Simulation summary

Formula  Space group  Case  Method  Result
Y<sub>2</sub>RhAl<sub>4</sub>Ge<sub>2</sub>  #139  (101) facet, 8.1-Å-thick slab  HISS  calculated band gap 0.0 eV
Mg<sub>2</sub>Ni<sub>3</sub>B  #166  neutral magnesium vacancy, 24-site supercell  DFT-r2SCAN  mean outward shift of the defect site's first shell of neighbours -0.012 Å; largest shift of a host atom 0.362 Å
K<sub>8</sub>Na<sub>3</sub>Tl<sub>13</sub>  #166  neutral potassium vacancy (12-fold site), 24-site supercell  DFT-HSE06  density of states within about 0.4 eV of the Fermi level 0.452 states/eV per atom
CsLaMnCl<sub>6</sub>  #149  -  DFT-PBEsol  largest spin moment on one atom 4.443 μB